[r2SCAN+rVV10] Fm-3m Cu(100) on Fm-3m MgS(100) (remark: this method failed a lab check: work of separation): interface separation energy = 0.973 J/m2
[r2SCAN+rVV10 with HSE06 band edges] R-3m RbErO2(0001)/F-43m GaAs(100) heterostructure, coincidence cell 2 (remark: 4f levels left out): valence band offset ΔE_v (positive if lower in GaAs) = 0.426 eV, conduction band offset ΔE_c (positive if lower in GaAs) = 4.21 eV
[r2SCAN+rVV10] Im-3m Nb(100) on I-42m Ag2ZnSnS4(001): shortest nearest-neighbour distance across the interface = 2.48 Å, interface dipole = -1.19 eV
[r2SCAN] amorphous SiO2/HfO2 gate stack with 50% Ba–50% Gd oxide dipole layer (remark: a learned potential made the glass): thickness increment Δt = 2.92 Å, excess energy per cation over the crystalline oxide = -0.864 eV
[r2SCAN+rVV10] Cmcm BaPd(010) on F-43m NbRuSb(110), coincidence cell 2 (remark: this method failed a lab check: work of separation): interface separation energy = 1.47 J/m2
[r2SCAN+rVV10] Ag(001) on Nb-ended Nb2AlC(0001) (211 MAX structure): work of interfacial separation per unit area = 3.42 J/m2, metal–substrate work of adhesion W_a (not exceeding 2σ_metal) = 2.59 J/m2, θ_c = 0 deg, equilibrium interfacial distance d_0 = 2.38 Å
[r2SCAN+rVV10] Nb(110)/single-layer phosphorene junction (remark: the sheet didn't stay whole): unrelaxed work of adhesion = 5.09 J/m2, monolayer–substrate separation = 1.76 Å, work function Φ of the contact = 4.74 eV, shift of the vacuum level caused by the 2D overlayer = -0.892 eV
[r2SCAN+rVV10] Fm-3m PbS(110) on Fm-3m Cs2PbCl6(110): interface separation energy = 0.602 J/m2, shortest nearest-neighbour distance across the interface = 2.81 Å, interface dipole = -1.34 eV
[r2SCAN+rVV10] Amm2 BaTiO3(100) on I-4 ZnAl2Se4(100): shortest nearest-neighbour distance across the interface = 3.42 Å
[r2SCAN+rVV10] R-3m TlErS2(0001) on R-3c Al2O3(0001): interface separation energy = 0.293 J/m2, shortest nearest-neighbour distance across the interface = 2.76 Å, interface dipole = -0.565 eV
[r2SCAN+rVV10 with HSE06 band edges] film of C2/m NbAs2(001) on Ia-3 Mg3P2(110) (remark: this method failed a lab check: a barrier's change between two metals on one substrate): Schottky barrier height for electrons = 0.441 eV, Schottky barrier height for holes = 1.79 eV
[r2SCAN+rVV10] Cmcm SrSn(111) on F-43m SiGe(110): shortest nearest-neighbour distance across the interface = 2.61 Å, interface dipole = -1.63 eV
[r2SCAN+rVV10 with HSE06 band edges] Fm-3m Ar(111)/6H SiC(0001)B heterostructure: valence band offset ΔE_v (positive if lower in SiC) = -5.26 eV, conduction band offset ΔE_c (positive if lower in SiC) = 2.24 eV
[r2SCAN+rVV10 with HSE06 band edges] F-43m ZnTe(110)/I-42d CdGeAs2(101) heterostructure: valence band offset ΔE_v (positive if lower in CdGeAs2) = -0.219 eV, conduction band offset ΔE_c (positive if lower in CdGeAs2) = 1.36 eV
[r2SCAN+rVV10 with HSE06 band edges] P63mc AlN(10-10)/Ibam SiSe2(010) heterostructure: valence band offset ΔE_v (positive if lower in SiSe2) = 0.270 eV, conduction band offset ΔE_c (positive if lower in SiSe2) = 3.26 eV
[r2SCAN+rVV10] Pnma YCuS2(100) on Fm-3m RbF(100): interface separation energy = 0.554 J/m2, shortest nearest-neighbour distance across the interface = 2.12 Å, interface dipole = 3.02 eV